GaP, 2D form, on the lattice of InP / PBEsol / mean nearest-neighbour distance 2.463 Å / height difference Δz between the highest and lowest atoms 2.354 Å / average distance from the Ga site to its 4 nearest neighbors 2.463 Å